Calculated properties

At the r²SCAN level, monoclinic Hf<sub>0.5</sub>Zr<sub>0.5</sub>O<sub>2</sub>, space group P21/c, with Ge substituted on 6.25% of the cation sublattice (Hf<sub>15</sub>Zr<sub>15</sub>Ge<sub>2</sub>O<sub>64</sub> SQS supercell, one configuration, matched to the polar phase's (001) plane at -3% biaxial strain, own lowest-energy orientation) (remark: not checked against measurements) shows a shortest lattice parameter of the pseudocubic cell of 4.878 Å, a length of the middle pseudocubic axis of 5.143 Å and a largest of the three pseudocubic cell lengths of 5.416 Å.
At the PBEsol level, monoclinic (P21/c) Hf0.5Zr0.5O2 with Ti on 6.25% of the cation sites (clamped to the polar phase's (001) plane at +3% biaxial strain, in its own lowest orientation, one quasi-random Hf15Zr15Ti2O64 cell) (remark: not checked against measurements) shows a shortest lattice parameter of the pseudocubic cell of 5.072 Å, a length of the middle pseudocubic axis of 5.164 Å and a largest of the three pseudocubic cell lengths of 5.391 Å.
At the LDA level, tetragonal (P42/nmc) Hf0.5Zr0.5O2 with Gd on 12.5% of the cation sites, Si on 6.25% of the cation sites and compensating vacancies on 3.12% of the O sites (stress-free, one quasi-random Hf13Zr13Gd4Si2O62 cell) (remark: not checked against measurements; the tetragonal cell is distorted, and is tetragonal only on average) shows a shortest lattice parameter of the pseudocubic cell of 5.033 Å, a length of the middle pseudocubic axis of 5.079 Å and a largest of the three pseudocubic cell lengths of 5.095 Å.
According to HSE06, Mg-doped monoclinic Hf<sub>0.5</sub>Zr<sub>0.5</sub>O<sub>2</sub> (P21/c) with 3.12% of cation sites doped, charge-compensating O vacancies on 1.56% of O sites and uncompensated O vacancies on a further 3.12% (σ = 0, single SQS configuration, Zr<sub>16</sub>Hf<sub>15</sub>MgO<sub>61</sub>) (remark: not checked against measurements) has a shortest lattice parameter of the pseudocubic cell of 5.133 Å, a length of the middle pseudocubic axis of 5.172 Å and a largest of the three pseudocubic cell lengths of 5.303 Å.
According to LDA, antipolar orthorhombic (Pbca) HfO2 with Gd on 12.5% of the cation sites, Ge on 6.25% of the cation sites and compensating vacancies on 3.12% of the O sites (stress-free, one quasi-random Hf26Gd4Ge2O62 cell) (remark: not checked against measurements; a more distorted form of the stress-free antipolar phase is lower) has a shortest lattice parameter of the pseudocubic cell of 4.995 Å, a length of the middle pseudocubic axis of 5.047 Å and a largest of the three pseudocubic cell lengths of 5.187 Å.
According to r²SCAN, HfO<sub>2</sub>:Sc,F (antipolar Pbca, Sc = 6.25% of cations, F = 3.12% of anions) (σ = 0, single SQS configuration, Hf<sub>30</sub>Sc<sub>2</sub>O<sub>62</sub>F<sub>2</sub>) (remark: not checked against measurements) has a shortest lattice parameter of the pseudocubic cell of 5.006 Å, a length of the middle pseudocubic axis of 5.068 Å and a largest of the three pseudocubic cell lengths of 5.227 Å.
At the LDA level, polar orthorhombic HfO<sub>2</sub> (space group 29) with a cation-site Si fraction of 6.25% (Hf<sub>30</sub>Si<sub>2</sub>O<sub>64</sub> SQS supercell, one configuration, matched to the polar phase's (001) plane at +2% biaxial strain, own lowest-energy orientation) (remark: not checked against measurements) shows a shortest lattice parameter of the pseudocubic cell of 4.887 Å, a length of the middle pseudocubic axis of 5.047 Å and a largest of the three pseudocubic cell lengths of 5.311 Å.
According to r²SCAN, antipolar orthorhombic HfO<sub>2</sub> (Pbca) with 6.25 cat.% Al, 3.12 cat.% Ce and charge-compensating oxygen vacancies (1.56% of O sites) (σ = 0, single SQS configuration, Hf<sub>29</sub>Al<sub>2</sub>CeO<sub>63</sub>) (remark: not checked against measurements) has a shortest lattice parameter of the pseudocubic cell of 5.010 Å, a length of the middle pseudocubic axis of 5.049 Å and a largest of the three pseudocubic cell lengths of 5.209 Å.
According to r²SCAN, antipolar orthorhombic (Pbca) HfO2 with Al on 6.25% of the cation sites and compensating vacancies on 1.56% of the O sites (clamped to the polar phase's (111) plane at 0% biaxial strain, in its own lowest orientation, one quasi-random Hf30Al2O63 cell) (remark: not checked against measurements) has a shortest lattice parameter of the pseudocubic cell of 4.997 Å, a length of the middle pseudocubic axis of 5.035 Å and a largest of the three pseudocubic cell lengths of 5.212 Å.
According to r²SCAN, non-polar orthorhombic (Pbcn) HfO2 with Si on 3.12% of the cation sites and uncompensated vacancies on 1.56% of the O sites (stress-free, one quasi-random Hf31SiO63 cell) (remark: not checked against measurements) has a shortest lattice parameter of the pseudocubic cell of 4.895 Å, a length of the middle pseudocubic axis of 5.192 Å and a largest of the three pseudocubic cell lengths of 5.740 Å.
At the HSE06 level, dual cation-doped m-Hf<sub>0.5</sub>Zr<sub>0.5</sub>O<sub>2</sub> (P21/c) with Al on 6.25% and Ce on 3.12% of cation sites and charge-compensating vacancies on 1.56% of O sites (σ = 0, single SQS configuration, Zr<sub>15</sub>Hf<sub>14</sub>Al<sub>2</sub>CeO<sub>63</sub>) (remark: not checked against measurements) shows a shortest lattice parameter of the pseudocubic cell of 5.137 Å, a length of the middle pseudocubic axis of 5.165 Å and a largest of the three pseudocubic cell lengths of 5.299 Å.
According to PBEsol, tetragonal P42/nmc HfO<sub>2</sub> with Al and Nb substituting 6.25% and 6.25% of the cations, respectively (Hf<sub>28</sub>Al<sub>2</sub>Nb<sub>2</sub>O<sub>64</sub> SQS supercell, one configuration, matched to the polar phase's (001) plane at -2% biaxial strain, own lowest-energy orientation) (remark: not checked against measurements; the tetragonal cell is distorted, and is tetragonal only on average) has a shortest lattice parameter of the pseudocubic cell of 4.881 Å, a length of the middle pseudocubic axis of 5.126 Å and a largest of the three pseudocubic cell lengths of 5.255 Å.
According to r2SCAN+rVV10, monoclinic Hf<sub>0.5</sub>Zr<sub>0.5</sub>O<sub>2</sub>, space group P21/c, doped with ytterbium (6.25% of cation sites) and containing 1.56% compensating oxygen vacancies (σ = 0, single SQS configuration, Hf<sub>15</sub>Zr<sub>15</sub>Yb<sub>2</sub>O<sub>63</sub>) (remark: not checked against measurements) has a shortest lattice parameter of the pseudocubic cell of 5.133 Å, a length of the middle pseudocubic axis of 5.205 Å and a largest of the three pseudocubic cell lengths of 5.296 Å.
At the LDA level, P42/nmc tetragonal ZrO<sub>2</sub>, Ca on 3.12% of cation sites, compensating O vacancies on 1.56% of O sites (Zr<sub>31</sub>CaO<sub>63</sub> SQS supercell, one configuration, matched to the polar phase's (001) plane at -2% biaxial strain, own lowest-energy orientation) (remark: not checked against measurements) shows a shortest lattice parameter of the pseudocubic cell of 4.920 Å, a length of the middle pseudocubic axis of 5.071 Å and a largest of the three pseudocubic cell lengths of 5.110 Å.
According to PBEsol, Ge:ZrO<sub>2</sub>, monoclinic P21/c, with Ge on 6.25% of cation sites and uncompensated V_O on 3.12% of O sites (σ = 0, single SQS configuration, Zr<sub>30</sub>Ge<sub>2</sub>O<sub>62</sub>) (remark: not checked against measurements) has a shortest lattice parameter of the pseudocubic cell of 5.131 Å, a length of the middle pseudocubic axis of 5.196 Å and a largest of the three pseudocubic cell lengths of 5.314 Å.
At the r²SCAN level, tetragonal (P42/nmc) ZrO2 with Zn on 6.25% of the cation sites and compensating vacancies on 3.12% of the O sites (stress-free, one quasi-random Zr30Zn2O62 cell) (remark: not checked against measurements) shows a shortest lattice parameter of the pseudocubic cell of 5.093 Å, a length of the middle pseudocubic axis of 5.099 Å and a largest of the three pseudocubic cell lengths of 5.198 Å.
At the r2SCAN+rVV10 level, t-HfO<sub>2</sub> (space group P42/nmc) co-doped with 6.25% La and 6.25% Al on cation sites plus 3.12% compensating V_O per O site (σ = 0, single SQS configuration, Hf<sub>28</sub>La<sub>2</sub>Al<sub>2</sub>O<sub>62</sub>) (remark: not checked against measurements; the tetragonal cell is distorted, and is tetragonal only on average) shows a shortest lattice parameter of the pseudocubic cell of 5.078 Å, a length of the middle pseudocubic axis of 5.089 Å and a largest of the three pseudocubic cell lengths of 5.144 Å.
According to r²SCAN, antipolar orthorhombic (Pbca) Hf0.5Zr0.5O2 with Ce on 37.5% of the cation sites (stress-free, one quasi-random Ce12Hf10Zr10O64 cell) has a shortest lattice parameter of the pseudocubic cell of 5.225 Å, a length of the middle pseudocubic axis of 5.237 Å and a largest of the three pseudocubic cell lengths of 5.346 Å.
According to PBEsol, tetragonal (P42/nmc) Hf0.5Zr0.5O2 with uncompensated vacancies on 1.56% of the O sites (clamped to the polar phase's (001) plane at 0% biaxial strain, in its own lowest orientation, one quasi-random Hf16Zr16O63 cell) (remark: not checked against measurements) has a shortest lattice parameter of the pseudocubic cell of 5.034 Å, a length of the middle pseudocubic axis of 5.050 Å and a largest of the three pseudocubic cell lengths of 5.241 Å.
At the LDA level, P21/c monoclinic HfO<sub>2</sub> with cation-site Y (3.12%) and anion-site F (1.56%) (σ = 0, single SQS configuration, Hf<sub>31</sub>YO<sub>63</sub>F) (remark: not checked against measurements) shows a shortest lattice parameter of the pseudocubic cell of 5.062 Å, a length of the middle pseudocubic axis of 5.147 Å and a largest of the three pseudocubic cell lengths of 5.226 Å.
At the HSE06 level, monoclinic Hf<sub>0.5</sub>Zr<sub>0.5</sub>O<sub>2</sub>, space group P21/c, doped with antimony (12.5% of cation sites) and containing 3.12% compensating oxygen vacancies (σ = 0, single SQS configuration, Hf<sub>14</sub>Zr<sub>14</sub>Sb<sub>4</sub>O<sub>62</sub>) (remark: not checked against measurements) shows a shortest lattice parameter of the pseudocubic cell of 5.173 Å, a length of the middle pseudocubic axis of 5.188 Å and a largest of the three pseudocubic cell lengths of 5.394 Å.
According to r2SCAN+rVV10, antipolar orthorhombic ZrO<sub>2</sub> (space group Pbca) with an anion-site N fraction of 6.25% and a compensating O-site vacancy fraction of 3.12% (variable-cell relaxation to zero stress, Zr<sub>32</sub>O<sub>58</sub>N<sub>4</sub> supercell) (remark: not checked against measurements) has a shortest lattice parameter of the pseudocubic cell of 5.059 Å, a length of the middle pseudocubic axis of 5.110 Å and a largest of the three pseudocubic cell lengths of 5.233 Å.
According to r2SCAN+rVV10, monoclinic ZrO<sub>2</sub>, space group P21/c, doped with neodymium (18.8% of cation sites) and containing 4.69% compensating oxygen vacancies (σ = 0, single SQS configuration, Zr<sub>26</sub>Nd<sub>6</sub>O<sub>61</sub>) (remark: not checked against measurements) has a shortest lattice parameter of the pseudocubic cell of 5.218 Å, a length of the middle pseudocubic axis of 5.275 Å and a largest of the three pseudocubic cell lengths of 5.348 Å.
At the r²SCAN level, tetragonal P42/nmc HfO<sub>2</sub> with Sc and Ta substituting 12.5% and 12.5% of the cations, respectively (σ = 0, single SQS configuration, Hf<sub>24</sub>Sc<sub>4</sub>Ta<sub>4</sub>O<sub>64</sub>) (remark: not checked against measurements; the tetragonal cell is distorted, and is tetragonal only on average) shows a shortest lattice parameter of the pseudocubic cell of 5.053 Å, a length of the middle pseudocubic axis of 5.058 Å and a largest of the three pseudocubic cell lengths of 5.218 Å.